First-principles data

Compound  Case  Method  Remark  Result
C–Sn pair (neutral atoms, isolated)  lowest electronic state found, head-on collision, by centre-of-mass energy  scalar-relativistic r2SCAN  not checked against measurements  distance of closest approach (at 1000 eV) 0.4253 Å; distance of closest approach (at 3000 eV) 0.2712 Å
Cu/Cu(111), single adatom at an A-type step with alternating Cu and Bi edge atoms  -  transition-state theory on RPBE with r2SCAN+rVV10's prefactor  the same calculation in r2SCAN+rVV10 missed its lab check on barriers; the adatom is metastable, as it's lower once it enters or rearranges the surface; the added element's arrangement is assumed  rate per path of hopping along the step's foot (25 °C) 1e+09 s⁻¹; rate per path of hopping along the step's foot (100 °C) 5.2e+09 s⁻¹; rate per path of hopping along the step's foot (250 °C) 3.2e+10 s⁻¹; rate per path of hopping along the step's foot (400 °C) 9e+10 s⁻¹